Computed values

When Ca4As2O(101) on rhombohedral Al2O3(01-12), coincidence cell 2 is calculated with r²SCAN+rVV10, the work of separation per unit area is 1.73 J m-2, the smallest cross-interface atomic separation is 1.79 Å and the interface dipole barrier is -0.928 eV.

We ran r²SCAN+rVV10 on Sn(110) on Ir3Ge7(110) and found that its work of separation per unit area is 1.77 J m-2, its smallest cross-interface atomic separation is 2.59 Å and its ΔΦ (Sn relative to Ir3Ge7) is -0.217 eV.

We ran r²SCAN+rVV10 on CuAu(101) on WC-terminated W2C(110) (ζ-Fe2N structure) and found that its interface separation energy is 3.18 J m-2, its work of adhesion (capped at twice the metal surface energy) is 2.81 J m-2, its contact angle (CA) is 0 deg and its equilibrium interfacial distance d0 is 1.60 Å.

When Dy2O2Te(103) on GaAs(110) is calculated with r²SCAN+rVV10, the work of separation per unit area is 0.641 J m-2, the smallest cross-interface atomic separation is 2.02 Å and the interface dipole barrier is -0.671 eV.

We ran r²SCAN+rVV10 on Pm-3m CoGa(110) on P42/mnm RuO2(110) and found that its work of separation per unit area is 1.86 J m-2, its smallest cross-interface atomic separation is 1.88 Å and its ΔΦ (CoGa relative to RuO2) is -0.511 eV.

When ZrMo2(110) on Cu(110), coincidence cell 3 is calculated with r²SCAN+rVV10, the work of separation per unit area is 3.79 J m-2, the smallest cross-interface atomic separation is 2.48 Å and the ΔΦ (ZrMo2 relative to Cu) is -0.573 eV.

When AuSn(10-11) on SrS(100) is calculated with r²SCAN+rVV10 (remark: this method failed a lab check: work of separation), the work of separation per unit area is 0.771 J m-2.

When P3121 Se(10-10) on C2/c Nb2O5(001) is calculated with r²SCAN+rVV10, the work of separation per unit area is 0.289 J m-2, the smallest cross-interface atomic separation is 2.78 Å and the interface dipole barrier is -0.455 eV.

When Rb2PtC2(10-10) on Sb2TeSe2(0001) is calculated with r²SCAN+rVV10, the work of separation per unit area is 0.356 J m-2 and the smallest cross-interface atomic separation is 3.65 Å.

When Pd(100) on Zn2SnO4(001) [spinel (100)] is calculated with r²SCAN+rVV10 (remark: this method failed a lab check: work of separation), the work of separation per unit area is 1.78 J m-2.

We ran r²SCAN+rVV10 on t-HfO2(001) on TeO3(01-12) and found that its work of separation per unit area is 2.78 J m-2, its smallest cross-interface atomic separation is 1.90 Å and its interface dipole barrier is -0.948 eV.

We ran r²SCAN+rVV10 on CuAl2(211) on LaCuO3(01-12) and found that its work of separation per unit area is 6.44 J m-2, its smallest cross-interface atomic separation is 1.73 Å and its ΔΦ (CuAl2 relative to LaCuO3) is -2.13 eV.

When MoSi2(110) on body-centered cubic W(111) is calculated with r²SCAN+rVV10, the work of separation per unit area is 4.74 J m-2, the smallest cross-interface atomic separation is 2.39 Å and the ΔΦ (MoSi2 relative to W) is -0.0982 eV.

When MnAs(10-10) on ScPt3(100) is calculated with r²SCAN+rVV10, the work of separation per unit area is 2.74 J m-2, the smallest cross-interface atomic separation is 2.40 Å and the ΔΦ (MnAs relative to ScPt3) is -0.361 eV.

We ran r²SCAN+rVV10 on PaN(110) on CdZnTe2(112) [zincblende (110)] (remark: this method failed a lab check: work of separation) and found that its work of separation per unit area is 1.33 J m-2.

When P-3m1 CaZn2As2(10-11) on P-62m SrP(10-10) is calculated with r²SCAN+rVV10, the work of separation per unit area is 1.12 J m-2, the smallest cross-interface atomic separation is 2.83 Å and the interface dipole barrier is 0.906 eV.

When NiAl(110) on ZrO2-ended BaZrO3(001) (cubic perovskite structure) is calculated with r²SCAN+rVV10 (remark: this method failed a lab check: a work of adhesion's change between two substrates), the interface separation energy is 1.30 J m-2, the work of adhesion (capped at twice the metal surface energy) is 1.30 J m-2 and the contact angle (CA) is 110 deg.

We ran r²SCAN+rVV10 on AgLaOS(001) on Li3Sb(100) and found that its work of separation per unit area is 1.71 J m-2, its smallest cross-interface atomic separation is 2.25 Å and its interface dipole barrier is 2.27 eV.

When P-1 HfZrO4(001) [baddeleyite (001)] on Cmce Bi2TeO6(010) is calculated with r²SCAN+rVV10, the work of separation per unit area is 2.35 J m-2, the smallest cross-interface atomic separation is 2.09 Å and the interface dipole barrier is -0.405 eV.

We ran r²SCAN+rVV10 on CaTi2O4(001) on TiSi(110) and found that its work of separation per unit area is 1.90 J m-2, its smallest cross-interface atomic separation is 1.97 Å and its ΔΦ (CaTi2O4 relative to TiSi) is -1.47 eV.

We ran r²SCAN+rVV10 on Fm-3m Cu(111) on P-3m1 Nd2O3(0001) (remark: this method failed a lab check: work of separation) and found that its work of separation per unit area is 0.980 J m-2.

When P63/mmc Ti2GaN(0001) on I-42d MgSiAs2(110), fit 2 is calculated with r²SCAN+rVV10 (remark: this method failed a lab check: work of separation), the work of separation per unit area is 2.99 J m-2.

We ran r²SCAN+rVV10 on MgCl2(0001) on RbSmO2(0001) and found that its work of separation per unit area is 0.147 J m-2, its smallest cross-interface atomic separation is 3.51 Å and its interface dipole barrier is 0.215 eV.

We ran r²SCAN+rVV10 on I4/mmm In(101) on P42/mnm V8N(100) and found that its work of separation per unit area is 2.82 J m-2, its smallest cross-interface atomic separation is 2.64 Å and its ΔΦ (In relative to V8N) is -0.946 eV.

When Ba2ZnN2(110) on InP(110), coincidence cell 2 is calculated with r²SCAN+rVV10, the work of separation per unit area is 1.10 J m-2, the smallest cross-interface atomic separation is 1.70 Å and the interface dipole barrier is -2.68 eV.

We ran r²SCAN+rVV10 on CdBr2(0001) on YF3(101) and found that its work of separation per unit area is 0.232 J m-2, its smallest cross-interface atomic separation is 3.04 Å and its interface dipole barrier is -0.252 eV.

We ran r²SCAN+rVV10 on SrPd5(10-10) on CaMg2As2(10-11) (remark: this method failed a lab check: work of separation) and found that its work of separation per unit area is 2.10 J m-2.

When LiAlSi(110) on CuGaSe2(101) is calculated with r²SCAN+rVV10, the work of separation per unit area is 1.20 J m-2, the smallest cross-interface atomic separation is 2.26 Å and the interface dipole barrier is -0.368 eV.

We ran r²SCAN+rVV10 on Au(001) on Si-terminated Ti3SiC2(0001) (312 MAX structure) and found that its interface separation energy is 2.93 J m-2, its work of adhesion (capped at twice the metal surface energy) is 2.79 J m-2, its contact angle (CA) is 0 deg and its equilibrium interfacial distance d0 is 1.87 Å.

We ran r²SCAN+rVV10 on KPrS2(10-14) on hexagonal BN(0001) and found that its work of separation per unit area is 0.302 J m-2, its smallest cross-interface atomic separation is 3.45 Å and its interface dipole barrier is 0.221 eV.

We ran r²SCAN+rVV10 on Cu3Au(111) on Si-terminated La2SiO5(010) (X1 oxyorthosilicate structure) (remark: this method failed a lab check: a work of adhesion's change between two substrates) and found that its interface separation energy is 0.840 J m-2, its work of adhesion (capped at twice the metal surface energy) is 0.840 J m-2 and its contact angle (CA) is 119 deg.

When P4/mmm MnPt(101) on Pmc21 AlInN2(010) [wurtzite (10-10)] is calculated with r²SCAN+rVV10 (remark: this method failed a lab check: work of separation), the work of separation per unit area is 2.35 J m-2.